Computed values

K2PtC2 [P-3m1]
functional: DFT-r2SCAN
remark: doubtful
hole effective mass (harmonic mean over directions): 0.477 m0

Pb2ZrTiO6 (PZT 50/50) [Pmm2, orthorhombic]
functional: r2SCAN+rVV10
formation energy from the elements: -2.7 eV per atom

MnGa2S4 (manganese thiogallate) [I-4, tetragonal], spins ferromagnetic
functional: DFT-PBEsol
formation energy from the elements: -0.6 eV per atom

Mg14AlSb [P-6m2, hexagonal], -3.6% biaxial strain in the (10-10) plane, other dimensions held
functional: DFT-PBE
average nearest-neighbor distance: 3.016 angstrom
shortest bond length from Mg to its first coordination sphere: 2.992 angstrom
longest center-to-vertex distance in the Mg coordination polyhedron: 3.193 angstrom

Ta2Nb5VN8 [P3m1], at 9 GPa
functional: DFT-PBE
mean atomic volume: 12 Å³/atom

SnO2 (tin dioxide), 2D slab
functional: PET-OMAD-S (machine-learned potential)
min. optical phonon freq. at Γ (imag. as negative): 399.3 cm^-1

CdZnGe4O10 [Amm2, orthorhombic]
functional: DFT-PBEsol
calculated energy gap: 0.9 eV

Cs2PtI3F3 [Fmm2, orthorhombic]
functional: PET-MAD-S 1.6 (machine-learned potential)
mean atomic volume: 34 Å³/atom

GeSi3 [C2/m, monoclinic], at 2 GPa
functional: Tersoff (force field)
min. optical phonon freq. at Γ (imag. as negative): 142.2 cm^-1

TiCl3 (titanium trichloride), 2D slab, on the lattice of AlCl3
functional: DFT-r2SCAN
largest local spin magnetic moment μ_spin: 0.791 μB

C15 ZrMn2 [Fd-3m, cubic]
functional: RPBE
net magnetization: 0.5 μB/atom

W2C (ditungsten carbide) [Pbcn, orthorhombic], +0.8% uniaxial strain along [001]
functional: DFT-PBEsol
longest center-to-vertex distance in the C coordination polyhedron: 2.115 angstrom
mean lateral strain ε_lat: -0.235 %

α-silicon nitride, +1% biaxial strain in the (11-20) plane, other dimensions held
functional: DFT-r2SCAN
hole effective mass (harmonic mean over directions): 1.428 m0

Li2CdPb [F-43m, cubic]
functional: PBE+D3(BJ)
remark: doubtful
⟨v_F⟩: 7.401 10⁵ m/s

TlLiOS [P4/nmm, tetragonal]
functional: vdW-DF-cx
formation energy from the elements: -0.7 eV per atom

Sc2InHf2N5 [R-3m, rhombohedral]
functional: MACE-MPA-0 (machine-learned potential)
mean atomic volume: 14 Å³/atom

Al3N2P [P3m1, trigonal]
functional: PET-OMat-S (machine-learned potential)
remark: without LO-TO splitting
maximum zone-center phonon frequency (no LO-TO splitting): 693 cm^-1

GePb2C2 [R3m], at 1.5 GPa
functional: r2SCAN+SOC
calculated energy gap: 0.0 eV

SnSiC2 [P-4m2, tetragonal], -3% biaxial strain in the (110) plane
functional: DFT-PBEsol
min. optical phonon freq. at Γ (imag. as negative): 233.5 cm^-1

HfSnS4 [C2/m]
functional: rev-vdW-DF2
lattice parameter along the a axis: 13.23 angstrom
b-axis length: 3.641 angstrom
cell length c: 6.394 angstrom
density: 5.180 g/cc
average nearest-neighbor distance: 2.558 angstrom
angle β between the conventional lattice vectors a and c: 117.7 deg

RuAl2 [Fddd, orthorhombic], +2% uniaxial strain along [100]
functional: GW (G0W0@PBE)
calculated minimum vertical band gap: 1.659 eV

HfTaSe2Te2, 2D slab, +1% uniaxial strain along a shortest lattice vector
functional: DFT-PBEsol
in-plane transverse strain: -0.227 %

Ca4SnAs [I4mm]
functional: PBE+D3
remark: without LO-TO splitting
maximum zone-center phonon frequency (no LO-TO splitting): 234 cm^-1

HfTiSiGe [Pm, monoclinic], -3% biaxial strain in the (001) plane
functional: DFT-PBEsol
average DOS within approximately ±0.2 eV of the Fermi level: 0.356 states/eV per atom
mean in-plane stress σ_∥ (positive = tensile): -8.105 GPa